First-principles data

amorphous InGaZnO4 (a-InGaZnO4), In atom (neighbours O at 2.11, 2.17, 2.20, 2.25 and 2.30 Å; H at 1.92 Å; nearest metal Ga at 3.11 Å; 1.92 Å from the defect) at an O vacancy holding one H (charge +1; as H on metal; the missing O was bonded to 3 In and 1 Ga; nearest metals In at 2.2 Å, Ga at 2.3 Å, In at 2.3 Å, In at 2.7 Å and Ga at 3.6 Å) by r2SCAN ΔSCF (remark: not checked against measurements; a learned potential made the glass; without the cell's charged background, about 0.2 eV higher per unit of positive charge) => core-level In 3d binding-energy shift (relative to its element's mean in the defect-free film) -0.06 eV
amorphous InGaZnO_x (In/Ga/Zn molar ratio 1/1/2), In atom (with a share of the trapped electrons; neighbours O at 2.14, 2.14 and 2.29 Å; nearest metal Zn at 2.63 Å; 3.89 Å from the defect) at interstitial H (charge -1; as a hydroxyl; nearest metals Zn at 2.3 Å, Zn at 2.4 Å, In at 2.5 Å, Zn at 2.8 Å and Zn at 3.1 Å) by HSE06 ΔSCF on r2SCAN geometries (remark: not checked against measurements; a learned potential made the glass; metals trap two of the electrons, and in HSE06 such forms are almost never as stable as charge +1; without the cell's charged background, about 0.2 eV higher per unit of positive charge) => core-level In 3d binding-energy shift (relative to its element's mean in the defect-free film) -0.26 eV
amorphous InGaZnO_x (In/Ga/Zn molar ratio 2/1/1), In atom (with a share of the trapped electrons; neighbours O at 2.13, 2.28, 2.32 and 2.37 Å; nearest metal Ga at 2.81 Å; 1.89 Å from the defect) at an O vacancy (charge 0; the missing O was bonded to 2 In and 1 Ga; nearest metals Ga at 1.6 Å, In at 1.9 Å, In at 2.6 Å, Zn at 2.7 Å and Zn at 2.9 Å) by HSE06 ΔSCF on r2SCAN geometries (remark: not checked against measurements; a learned potential made the glass) => core-level In 3d binding-energy shift (relative to its element's mean in the defect-free film) -0.07 eV
bixbyite In2O3 (Ia-3), Ge on In's site next to N on O's site, charge 0, on the In site with 6 O at 2.18 Å, atom: In with 1 N at 2.15 Å and 5 O at 2.15 to 2.26 Å, 2.1 Å from the defect by r2SCAN ΔSCF (remark: such values missed their lab check, which had only other elements) => core-level In 3d binding-energy shift (relative to the same site in the perfect crystal) -0.27 eV, core-level In 3d binding-energy shift (relative to the mean over In's sites in the perfect crystal) -0.26 eV, initial-state part of the In 3d shift (relative to the same site in the perfect crystal) -0.16 eV, final-state (screening) part of the In 3d shift (relative to the same site in the perfect crystal) -0.11 eV
amorphous In-Ga-Zn oxide (In:Ga:Zn = 4:1:1), In atom (neighbours O at 2.05, 2.15, 2.17 and 2.30 Å; H at 1.86 Å; nearest metal Zn at 3.42 Å; 1.86 Å from the defect) at an O vacancy holding one H (charge +1; as H on metal; the missing O was bonded to 2 In and 1 Ga; nearest metals In at 2.0 Å, In at 2.2 Å, Ga at 2.9 Å, In at 3.3 Å and In at 3.9 Å) by LAK ΔSCF on r2SCAN geometries (remark: not checked against measurements; a learned potential made the glass; includes a lasting rearrangement of the glass; without the cell's charged background, about 0.2 eV higher per unit of positive charge) => core-level In 3d binding-energy shift (relative to its element's mean in the defect-free film) -0.07 eV
amorphous InGaZnO_x (In/Ga/Zn molar ratio 10/1/1), In atom (with a share of the trapped electrons; neighbours O at 2.21, 2.22, 2.22 and 2.29 Å; nearest metal Zn at 3.04 Å; 1.96 Å from the defect) at an O vacancy (charge 0; the missing O was bonded to 3 In; nearest metals In at 2.0 Å, In at 2.1 Å, In at 2.3 Å, In at 2.9 Å and Zn at 3.2 Å) by HSE06 ΔSCF on r2SCAN geometries (remark: not checked against measurements; a learned potential made the glass; it may ionize in a larger cell) => core-level In 3d binding-energy shift (relative to its element's mean in the defect-free film) -0.17 eV
amorphous InGaZnO_x (In/Ga/Zn molar ratio 4/2/3), In atom (neighbours O at 2.11, 2.11, 2.20, 2.21 and 2.53 Å; H at 1.79 Å; nearest metal Ga at 3.32 Å; 1.79 Å from the defect) at an O vacancy holding one H (charge -1; as H on metal; the missing O was bonded to 3 In; nearest metals In at 1.7 Å, In at 2.1 Å, In at 2.3 Å, Ga at 3.0 Å and Zn at 3.1 Å) by HSE06 ΔSCF on r2SCAN geometries (remark: not checked against measurements; a learned potential made the glass; it may ionize in a larger cell; metals trap two of the electrons, and in HSE06 such forms are almost never as stable as charge +1; without the cell's charged background, about 0.2 eV higher per unit of positive charge) => core-level In 3d binding-energy shift (relative to its element's mean in the defect-free film) -0.03 eV
amorphous InGaZnO_x (In/Ga/Zn molar ratio 2/1/2), In atom (with a share of the trapped electrons; neighbours O at 2.20, 2.24, 2.24, 2.32 and 2.39 Å; nearest metal Zn at 2.87 Å; 1.86 Å from the defect) at an O vacancy (charge 0; the missing O was bonded to 2 In, 1 Ga and 1 Zn; nearest metals Zn at 1.5 Å, In at 1.9 Å, Ga at 2.5 Å, In at 2.6 Å and Zn at 3.1 Å) by HSE06 ΔSCF on r2SCAN geometries (remark: not checked against measurements; a learned potential made the glass) => core-level In 3d binding-energy shift (relative to its element's mean in the defect-free film) -0.21 eV
amorphous In-Ga-Zn oxide (In:Ga:Zn = 3:1:2), In atom (with a share of the trapped electrons; neighbours O at 2.12, 2.14, 2.30 and 2.37 Å; nearest metal In at 2.87 Å; 1.69 Å from the defect) at an O vacancy holding one H (charge -1; as H on metal; the missing O was bonded to 2 In and 2 Zn; nearest metals In at 1.3 Å, In at 1.7 Å, In at 2.8 Å, Zn at 3.8 Å and Ga at 3.8 Å) by HSE06 ΔSCF on r2SCAN geometries (remark: not checked against measurements; a learned potential made the glass; metals trap two of the electrons, and in HSE06 such forms are almost never as stable as charge +1; without the cell's charged background, about 0.2 eV higher per unit of positive charge) => core-level In 3d binding-energy shift (relative to its element's mean in the defect-free film) -0.38 eV